DFT results

| Compound | Symmetry | Method | Calculated electronic band gap [eV] |
|---|---|---|---|
| V5Ru6Sb | C2/m, no. 12 | DFT (r2SCAN) | 0.00 |
| Rb6VP4 | P63mc | hybrid DFT (HSE06) | 0.00 |
| La2SnSi2 | Cmmm, no. 65 | hybrid DFT (HSE06) | 0.00 |
| LiBaBO3 | P2_1/c, no. 14 | hybrid DFT (HSE06) | 6.15 |
| NaCeIn2Br6 | R3, no. 146 | r2SCAN+U | 2.13 |
| CrNi2Ir | I-4m2 | DFT (r2SCAN) | 0.00 |
| Sr4PCl5 | Immm | hybrid DFT (HSE06) | 2.69 |
| FeNiZn | I4mm | hybrid DFT (HSE06) | 0.00 |
| NiPd5Se8 | F-43m, no. 216 | hybrid DFT (HSE06) | 0.00 |
| Cs4AuH2Cl | P2/m, no. 10 | hybrid DFT (HSE06) | 2.89 |
| BaSnAs2 | I4/mcm, no. 140 | r2SCAN+rVV10 | 0.00 |
| C16H22ORu | P-1, no. 2 | hybrid DFT (HSE06) | 4.51 |